First-principles data

We ran transition-state theory on rev-vdW-DF2 on r²SCAN+rVV10 geometries on a single CH4 molecule on freestanding graphene with a pore formed by removing one six-carbon ring and substituting N for the 6 edge atoms (remark: not checked against measurements; the molecule can also react with the sheet; rough, by a factor of ten or more; no tunnelling) and found that its log10 of the rate of crossing the barrier through the sheet in s⁻¹ (per opening, from the gas at 1 bar, 25 °C) is -17.6 and its log10 of the rate of crossing the barrier through the sheet in s⁻¹ (per opening, from the gas at 1 bar, 400 °C) is -4.5.